First-principles data

Compound & Space group & System & Functional & Remark & Result \\
\hline
bare NiSi(010), in the setting Pnma, whose b is the shortest axis & - & Cl atom (in Cl3Si; bonded to Si; one of 2 alike) of reacted SiCl4 (split into Cl3Si (on Ni and Si) and Cl (on Si)), coverage 0.89 per nm² & RPBE ΔSCF on r2SCAN+rVV10 geometries & its lab check passed, but had no case like this; the thin slab distorts; the surface is metastable, as it has a lower form; other products may be lower & core-level Cl 2p3/2 binding energy (from the Fermi level, calibrated to one measured line) 199.61 eV \\
In-Ga-Zn oxide (amorphous, 3:1:2 metal atomic ratio) & - & Zn atom (neighbours O at 1.94, 1.96, 2.11 and 2.18 Å; H at 1.78 Å; nearest metal Ga at 3.00 Å; 1.77 Å from the defect) at an O vacancy holding one H (charge +1; as H on metal; the missing O was bonded to 2 In, 1 Ga and 1 Zn; nearest metals Zn at 1.8 Å, In at 2.0 Å, In at 2.1 Å, Ga at 2.8 Å and Ga at 3.5 Å) & HSE06 ΔSCF on r2SCAN geometries & not checked against measurements; a learned potential made the glass; without the cell's charged background, about 0.2 eV higher per unit of positive charge & core-level Zn 2p binding-energy shift (relative to its element's mean in the defect-free film) -0.02 eV \\
O dangling bond with one Si back-bond near the SiO2/Si(001) interface (model 2) & - & 3.4 Å into the amorphous SiO2 from interface 2, total charge 0, reaction: O-H + H′2 → O-H′ + HH′ & HSE06 & one path at one site in one model; this method missed its lab check & forward barrier 2.61 eV; reverse barrier 2.64 eV; reaction energy (final less initial state) -0.02 eV \\
c-BN & - & C replacing N neighboring the H interstitial (C_N–H_i), ground-state configuration in each charge state & DD-r2SCAN & the pair may not be bound; not checked against measurements & relaxation volume (charge -2, Fermi level at the valence band top) 7.3 Å³; relaxation volume (charge -2, Fermi level at the conduction band bottom) 6.1 Å³; slope of the formation energy with tensile biaxial strain in the (001) plane (charge -2, Fermi level at the valence band top, minimum over orientations) -300 meV/%; slope of the formation energy with tensile biaxial strain in the (001) plane (charge -2, Fermi level at the valence band top, maximum over orientations) -278 meV/%; slope of the formation energy with tensile strain under uniaxial stress along [110] (charge -2, Fermi level at the valence band top, minimum over orientations) -173 meV/%; slope of the formation energy with tensile strain under uniaxial stress along [110] (charge -2, Fermi level at the valence band top, maximum over orientations) -129 meV/% \\
(110)-oriented silicon with hydrogen surface termination outside the reaction site & - & band of the Si-H stretch of SiH bonded to three Si (2 modes per cell) at the reacting site after the step SiH3Cl(g) → SiH3* + Cl* (at two bonded surface atoms (bare Si and bare Si)), 1.3 nm² surface cell & r2SCAN+rVV10 & the product may have lower forms & harmonic wavenumber of the band's lowest mode 2168 cm-1; harmonic wavenumber of the band's highest mode 2176 cm-1 \\
gas-phase reaction BF3 → BF2 + F & - & - & a collision-limit estimate on PBE0-D3(BJ) with Lindemann falloff & not checked against measurements & log10 of an upper bound on the rate constant in s⁻¹ (300 °C, in 100 Pa of N2) -49.1 \\
Mo & Im-3m, no. 229 & atomic hydrogen adsorbed on the (110) surface, (5 4 -1) vicinal slab, no reconstruction, steps ∥ [1-11], terraces 11.5 Å across, 1 H/8.1 Å of step, mid-terrace adsorption with 2-fold bonding to terrace Mo & PBEsol & not checked against measurements; on a coarse k-mesh; may be a saddle & energy above its best site in the terrace's middle 0.16 eV \\
Cu (111), bare & - & (cyclopentadienyl)tris(dimethylamido)hafnium adsorbed on a full inhibitor layer of methanethiol (bound by MeSH → CH3S* + ½ H2; 6.1 per nm²), less one molecule per cell,, surface cell area 1.48 nm² & transition-state theory on rev-vdW-DF2//r2SCAN+rVV10 & not checked against measurements; with estimated vibrations & Arrhenius activation energy of molecular desorption (250 °C) 0.65 eV; log10 of the rate constant of molecular desorption in s⁻¹ (150 °C) 11.3; log10 of the rate constant of molecular desorption in s⁻¹ (250 °C) 12.8 \\
2H-AlN & - & Al-on-N antisite (Al_N), charge +3, spin 1/2, about C1 symmetry, nucleus: Al with 2 N at 2.00 to 2.08 Å and 4 Al at 2.31 to 2.61 Å, part of the defect and with the most spin & PBEsol on HSE06 geometries & this charge is never the stable one & quadrupole coupling eQVzz/h of ²⁷Al 15.1 MHz; net spin on the atom (in its Voronoi cell) 0.324 electrons \\
In-Ga-Zn oxide (amorphous, 5:1:6 metal atomic ratio) & - & O atom (bonded to 2 In and 1 Zn; 2.61 Å from the defect) at interstitial H (charge +1; as a hydroxyl; nearest metals In at 2.5 Å, In at 2.7 Å, In at 2.7 Å, Zn at 2.8 Å and Zn at 3.0 Å) & r2SCAN & not checked against measurements; a learned potential made the glass; without the cell's charged background, about 0.2 eV higher per unit of positive charge; with the core hole its sign may differ & initial-state O 1s binding-energy shift (relative to its element's mean in the defect-free film) -0.28 eV; initial-state O 1s binding-energy shift (relative to the same atom without the defect) -0.07 eV \\
gaseous WOCl4(AsH3) & - & name: (arsine)tetrachlorooxotungsten & B2GP-PLYP-D3(BJ)//ωB97X-D3(BJ) & not checked against measurements; DFT may falsely share the charge between the ion's pieces & adiabatic ionization energy (the cation is in loosely held pieces) 9.28 eV \\
isolated Be⁰–Mo⁰ atom pair & - & lowest electronic state obtained, classical binary collision, repulsive part of the potential only, energy in the centre-of-mass frame & scalar-relativistic LDA & not checked against measurements & momentum-transfer cross section (at 100 eV) 2.17 Å²; momentum-transfer cross section (at 300 eV) 1.19 Å²; momentum-transfer cross section (at 1000 eV) 0.530 Å²; momentum-transfer cross section (at 3000 eV) 0.216 Å² \\
H/Ge(100)-(2×1) at 1 ML coverage (one H on each dimerized Ge) & - & band of the rock of CH3 bonded to N (the 2nd highest in wavenumber of 3 such; 3 modes per cell) at the reacting site after the step Ge-H* + Hf(NMe2)4 → Ge-Hf(NMe2)3* + HNMe2, 1.3 nm² surface cell & rev-vdW-DF2 & the product may have lower forms & harmonic wavenumber (intensity-weighted mean) 1112 cm-1 \\
hexagonal RhB & - & r²SCAN geometry & r2SCAN & - & product ρλ of resistivity and mean free path (constant mean free path, along a) 22.7 ×10⁻¹⁶ Ω m²; product ρλ of resistivity and mean free path (constant mean free path, along c) 13.2 ×10⁻¹⁶ Ω m²; product ρλ of resistivity and mean free path (constant mean free path, from the conductivity's mean over directions) 18.3 ×10⁻¹⁶ Ω m² \\
low-density a-InGaZnO4 (ρ = 4.75 g/cm³) & - & O atom (bonded to 2 In and 2 Zn; 3.54 Å from the defect) at interstitial H (charge -1; as H on metal; nearest metals Ga at 1.6 Å, In at 2.9 Å, Zn at 2.9 Å, In at 3.1 Å and Zn at 3.1 Å) & LAK on r2SCAN geometries & such values missed their lab check; a learned potential made the glass; the structure isn't a minimum in HSE06; usually not the lowest form at this charge; includes a lasting rearrangement of the glass & quadrupole coupling C_Q of ¹⁷O 2.50 MHz \\
amorphous HfO2 MIM capacitor with Pt(111) electrodes & - & O atom (bonded to 3 Hf at 2.00 to 2.10 Å; 3.4 Å into the amorphous HfO2 from the electrode's outer plane) in a stack & r2SCAN & one small model of the interface; the stack has a lower, rebuilt form & Bader charge of O (ground state) -1.32 e; gain of electrons on the atom with a core hole (in the bands within about 1 eV of the Fermi level) 0.00 \\
6.25 cat.% La + 6.25 cat.% Ga co-doped tetragonal ZrO2 (P42/nmc) with compensating O vacancies on 3.12% of O sites & - & fully relaxed Zr28La2Ga2O62 supercell, one special quasi-random structure & r2SCAN+rVV10 & not checked against measurements; the tetragonal cell is distorted, and is tetragonal only on average & mean optical permittivity 4.95 \\
the reaction Ru(C2H5)Cp(CO)2* → Ru(C2H5)Cp(CO)* + CO* on Ru(0001) precovered with 5.0 C2H5 per nm² & - & 1.59 nm² cell & rev-vdW-DF2 & this method missed its lab check on clean surfaces' barriers; the layer rearranges into a higher form than its reference, and a lower one may exist; the search may have missed a lower arrangement of the layer; it binds differently on the clean surface & energy of the transition state less that on the clean surface, both relative to the gas 2.19 eV \\
L12 Pd3Y & Pm-3m, no. 221 & r²SCAN geometry & r2SCAN + Boltzmann transport with a constant mean free path & not checked against measurements & transverse orbital magnetoresistance Δρ/ρ (averaged over three axes, with field times mean free path at 100 T nm) 0.24 %; transverse orbital magnetoresistance Δρ/ρ (averaged over three axes, with field times mean free path at 1000 T nm) 14 %; longitudinal orbital magnetoresistance Δρ/ρ (averaged over three axes, with field times mean free path at 100 T nm) 0.19 %; longitudinal orbital magnetoresistance Δρ/ρ (averaged over three axes, with field times mean free path at 1000 T nm) 10 % \\
gas-phase reaction Al(N(CH3)2)2(EtCp) → Al(cyclo[C(CH2CH2)CHCHCHCH])(N(CH3)2) + HN(CH3)2 & - & - & optB88-vdW//PBE0-D3(BJ) & the same calculation in ωB97M-V missed its lab check on main-group barriers; the saddle lies below the separated products; a bond opens before this saddle, over an unknown barrier & activation enthalpy at 298 K (one step) 136.7 kJ/mol \\
MoP & P-6m2, no. 187 & vacancy-assisted Cu migration, occupying the Mo lattice site, associated with a missing Mo atom & r2SCAN & not checked against measurements; a structure wasn't relaxed in its final electronic state; a saddle isn't fully relaxed; activation energies built on it missed their lab check & migration barrier (within the (001) plane) 3.84 eV; upper bound on the migration barrier (in all three dimensions) 5.06 eV; top of the highest hop in which the guest moves (above the lowest guest-vacancy pair) 0.26 eV \\
the gas-phase dissociative electron attachment e⁻ + MoCl4 → MoCl3 + Cl⁻ & - & - & B2GP-PLYP-D3(BJ)//ωB97X-D3(BJ) & not checked against measurements & thermochemical threshold energy at 0 K -0.02 eV \\
aqueous-phase deprotonation reaction [Pd(C3H4N2)(H2O)3]²⁺ → [Pd(C3H4N2)(OH)(H2O)2]⁺ + H⁺ & - & ligand, in any protonation state: pyrazole & ωB97M-V/SMD//B3LYP-D4 with 12 explicit outer waters & this method missed its lab check; the method's mean absolute error on like measurements is 1.6 log units & pKa at 25 °C 2.6; standard Gibbs energy of reaction at 25 °C 15.1 kJ/mol \\
GaCu2Sr & R-3m, no. 166 & r²SCAN geometry & PBEsol + Boltzmann transport with a constant relaxation time & the same calculation in r2SCAN missed its lab check on Hall coefficients for a constant mean free path; the mean Hall coefficient's sign depends on the scattering that is assumed; so anisotropic that a polycrystal's value can lie far from the mean & ordinary weak-field Hall coefficient at 295 K (negative if electron-like) (field along a) 0.175 ×10⁻¹⁰ m³/C; ordinary weak-field Hall coefficient at 295 K (negative if electron-like) (field along c) 1.38 ×10⁻¹⁰ m³/C; ordinary weak-field Hall coefficient at 295 K (negative if electron-like) (averaged over directions) 0.578 ×10⁻¹⁰ m³/C \\